Zn$_2$Sn$_2$GeO$_8$ in #12 was studied in r2SCAN (remark: doubtful), where its hole effective mass m$_h$* harmonically averaged over directions equals 2.166 mₑ.

Within r2SCAN, Ba$_3$ZrHf$_2$O$_9$ in #123 (remark: doubtful) is found to have a hole effective mass m$_h$* harmonically averaged over directions of 1.829 mₑ.

Within PBEsol, AlPO$_4$ in #82 (-2.25% (001) biaxial strain) (remark: doubtful) is found to have a hole effective mass m$_h$* harmonically averaged over directions of 5.417 mₑ.

Within vdW-DF-cx, Li$_2$BaTa$_2$O$_7$ in #139 (+0.75% [110] uniaxial strain) is found to have a hole effective mass m$_h$* harmonically averaged over directions of 1.401 mₑ.

A nanosheet of BiAsSe$_2$Te was studied in PBE (remark: doubtful), where its hole effective mass m$_h$* harmonically averaged over directions equals 0.734 mₑ.

Na$_2$GeO$_3$ in #36 (+3% biaxial strain in (001), no Poisson relaxation) was studied in PBEsol, where its hole effective mass m$_h$* harmonically averaged over directions equals 3.388 mₑ, its energy difference ΔE with respect to the unstrained lattice equals 10.27 meV/atom and its average in-plane stress (σ$_{xx}$ + σ$_{yy}$)/2 (tensile > 0) equals 3.667 GPa.

Li2Sr6SbAsO12 in R-3 (-1.6% biaxial strain in the (11-20) plane) was studied in r2SCAN (remark: doubtful), where its hole effective mass m$_h$* harmonically averaged over directions equals 2.010 mₑ.

Within PBEsol, Tl2ClBr in Fd-3m is found to have a hole effective mass m$_h$* harmonically averaged over directions of 0.366 mₑ and an energy difference ΔE with respect to the R$\bar{3}$m ordered configuration of 0.010 meV/atom.